Computed values

| compound | space group | case | theory | remark | result |
|---|---|---|---|---|---|
| alpha-Ga2O3 | R-3c | vacancy on Ga's site, charge -3, no free-carrier scattering, 1e20 defects/cm³ | PBEsol (partly with r2SCAN force constants) + T-matrix and Boltzmann transport | the same calculation in r2SCAN missed its lab check on dopants that give free carriers; the defect's scattering is probably a little low; the change in the bonds probably reaches beyond the atoms calculated; a lower structure may have been missed; this charge state may not be the stable one | mean phonon-defect scattering rate (1.5 THz) 3.2 ns⁻¹; mean phonon-defect scattering rate (2 THz) 10 ns⁻¹; mean phonon-defect scattering rate (3 THz) 90 ns⁻¹; mean phonon-defect scattering rate (4 THz) 110 ns⁻¹; mean phonon-defect scattering rate (6 THz) 130 ns⁻¹; mean phonon-defect scattering rate (8 THz) 200 ns⁻¹ |
| zinc-blende GaAs | F-43m | O on As's site, charge +1, no free-carrier scattering, 1e20 defects/cm³ | r2SCAN + T-matrix and Boltzmann transport | this method missed its lab check on dopants that give free carriers; the defect's scattering is probably a little low | mean phonon-defect scattering rate (0.5 THz) 0.090 ns⁻¹; mean phonon-defect scattering rate (1 THz) 2.0 ns⁻¹; mean phonon-defect scattering rate (1.5 THz) 22 ns⁻¹; mean phonon-defect scattering rate (2 THz) 50 ns⁻¹; mean phonon-defect scattering rate (3 THz) 75 ns⁻¹; mean phonon-defect scattering rate (4 THz) 11 ns⁻¹ |
| 3C-SiC | F-43m | boron interstitial (B_{i}), defects of charge +3 at 1 × 10²⁰ cm⁻³, no scattering by free electrons or holes | HSE06 (partly with r2SCAN force constants) + T-matrix and Boltzmann transport | the same calculation in r2SCAN missed its lab check on dopants that give free carriers; the defect's scattering is probably a little low | mean phonon-defect scattering rate (2 THz) 0.024 ns⁻¹; mean phonon-defect scattering rate (3 THz) 0.14 ns⁻¹; mean phonon-defect scattering rate (4 THz) 0.57 ns⁻¹; mean phonon-defect scattering rate (6 THz) 5.0 ns⁻¹; mean phonon-defect scattering rate (8 THz) 52 ns⁻¹; mean phonon-defect scattering rate (12 THz) 160 ns⁻¹ |
| ZnO | - | substitutional molybdenum impurity at the zinc site (Mo_{Zn}), defects of charge +4 at 1 × 10²⁰ cm⁻³, no scattering by free electrons or holes | HSE06 (partly with r2SCAN force constants) + T-matrix and Boltzmann transport | the same calculation in r2SCAN missed its lab check on dopants that give free carriers; the defect's scattering is probably a little low; the change in the bonds probably reaches beyond the atoms calculated; rough, as an atom is too loosely held to be harmonic | mean phonon-defect scattering rate (1.5 THz) 140 ns⁻¹; mean phonon-defect scattering rate (2 THz) 200 ns⁻¹; mean phonon-defect scattering rate (3 THz) 160 ns⁻¹; mean phonon-defect scattering rate (4 THz) 150 ns⁻¹ |
| GaP | - | oxygen interstitial (O_{i}), 1 × 10²⁰ neutral defects per cubic centimeter | PBEsol (partly with r2SCAN force constants) + T-matrix and Boltzmann transport | the same calculation in r2SCAN missed its lab check; rough, as an atom is too loosely held to be harmonic | mean phonon-defect scattering rate (0.5 THz) 0.11 ns⁻¹; mean phonon-defect scattering rate (1 THz) 0.29 ns⁻¹; mean phonon-defect scattering rate (1.5 THz) 1.2 ns⁻¹; mean phonon-defect scattering rate (2 THz) 12 ns⁻¹; mean phonon-defect scattering rate (3 THz) 41 ns⁻¹ |
| AlAs | - | substitutional antimony impurity at the aluminum site (Sb_{Al}), defects of charge +2 at 1 × 10²⁰ cm⁻³, no scattering by free electrons or holes | HSE06 (partly with r2SCAN force constants) + T-matrix and Boltzmann transport | the same calculation in r2SCAN missed its lab check on dopants that give free carriers; the defect's scattering is probably a little low; from a small supercell, whose images affect the defect strongly | mean phonon-defect scattering rate (0.5 THz) 0.030 ns⁻¹; mean phonon-defect scattering rate (1 THz) 0.68 ns⁻¹; mean phonon-defect scattering rate (1.5 THz) 6.0 ns⁻¹; mean phonon-defect scattering rate (2 THz) 47 ns⁻¹; mean phonon-defect scattering rate (3 THz) 75 ns⁻¹; mean phonon-defect scattering rate (4 THz) 43 ns⁻¹ |
| InP | - | substitutional ruthenium impurity at the indium site (Ru_{In}), defects of charge +1 at 1 × 10²⁰ cm⁻³, no scattering by free electrons or holes | HSE06 (partly with r2SCAN force constants) + T-matrix and Boltzmann transport | the same calculation in r2SCAN missed its lab check on dopants that give free carriers; the defect's scattering is probably a little low; from a small supercell, whose images affect the defect strongly | mean phonon-defect scattering rate (0.5 THz) 0.0083 ns⁻¹; mean phonon-defect scattering rate (1 THz) 0.31 ns⁻¹; mean phonon-defect scattering rate (1.5 THz) 5.4 ns⁻¹; mean phonon-defect scattering rate (2 THz) 31 ns⁻¹; mean phonon-defect scattering rate (3 THz) 46 ns⁻¹ |
| ZnInGaO4 | R3m | substitutional niobium impurity at the gallium site (Nb_{Ga}), ordered model, q = +2, n_def = 1×10²⁰ cm⁻³, without phonon-carrier scattering | HSE06 (partly with r2SCAN force constants) + T-matrix and Boltzmann transport | the same calculation in r2SCAN missed its lab check on dopants that give free carriers; the defect's scattering is probably a little low; the real, disordered material conducts heat much less well | mean phonon-defect scattering rate (0.5 THz) 0.011 ns⁻¹; mean phonon-defect scattering rate (1 THz) 0.17 ns⁻¹; mean phonon-defect scattering rate (1.5 THz) 0.89 ns⁻¹; mean phonon-defect scattering rate (2 THz) 3.3 ns⁻¹; mean phonon-defect scattering rate (3 THz) 41 ns⁻¹; mean phonon-defect scattering rate (4 THz) 55 ns⁻¹ |
| AlSb | - | antimony monovacancy (V_Sb), defects of charge +3 at 1 × 10²⁰ cm⁻³, no scattering by free electrons or holes | HSE06 (partly with r2SCAN force constants) + T-matrix and Boltzmann transport | the same calculation in r2SCAN missed its lab check on dopants that give free carriers; the defect's scattering is probably a little low; a lower structure may have been missed; this charge state may not be the stable one | mean phonon-defect scattering rate (0.5 THz) 0.63 ns⁻¹; mean phonon-defect scattering rate (1 THz) 12 ns⁻¹; mean phonon-defect scattering rate (1.5 THz) 110 ns⁻¹; mean phonon-defect scattering rate (2 THz) 130 ns⁻¹; mean phonon-defect scattering rate (3 THz) 110 ns⁻¹ |
| diamond (C) | - | chlorine on a lattice site (Cl_{C}), defects of charge +1 at 1 × 10²⁰ cm⁻³, no scattering by free electrons or holes | HSE06 (partly with r2SCAN force constants) + T-matrix and Boltzmann transport | the same calculation in r2SCAN missed its lab check on dopants that give free carriers; from a small supercell, whose images affect the defect strongly | mean phonon-defect scattering rate (4 THz) 1.7 ns⁻¹; mean phonon-defect scattering rate (6 THz) 12 ns⁻¹; mean phonon-defect scattering rate (8 THz) 68 ns⁻¹; mean phonon-defect scattering rate (12 THz) 410 ns⁻¹; mean phonon-defect scattering rate (16 THz) 240 ns⁻¹; mean phonon-defect scattering rate (24 THz) 160 ns⁻¹ |
| BN | F-43m | substitutional iron impurity at the boron site (Fe_{B}), defects of charge +1 at 1 × 10²⁰ cm⁻³, no scattering by free electrons or holes | PBEsol (partly with r2SCAN force constants) + T-matrix and Boltzmann transport | the same calculation in r2SCAN missed its lab check on dopants that give free carriers; the defect's scattering is probably a little low; from a small supercell, whose images affect the defect strongly | mean phonon-defect scattering rate (3 THz) 0.52 ns⁻¹; mean phonon-defect scattering rate (4 THz) 2.3 ns⁻¹; mean phonon-defect scattering rate (6 THz) 46 ns⁻¹; mean phonon-defect scattering rate (8 THz) 510 ns⁻¹; mean phonon-defect scattering rate (12 THz) 74 ns⁻¹; mean phonon-defect scattering rate (16 THz) 95 ns⁻¹ |
| AlN | - | tantalum interstitial (Ta_{i}), defects of charge +5 at 1 × 10²⁰ cm⁻³, no scattering by free electrons or holes | HSE06 (partly with r2SCAN force constants) + T-matrix and Boltzmann transport | the same calculation in r2SCAN missed its lab check on dopants that give free carriers; the defect's scattering is probably a little low | mean phonon-defect scattering rate (2 THz) 17 ns⁻¹; mean phonon-defect scattering rate (3 THz) 230 ns⁻¹; mean phonon-defect scattering rate (4 THz) 180 ns⁻¹; mean phonon-defect scattering rate (6 THz) 210 ns⁻¹; mean phonon-defect scattering rate (8 THz) 290 ns⁻¹; mean phonon-defect scattering rate (12 THz) 420 ns⁻¹ |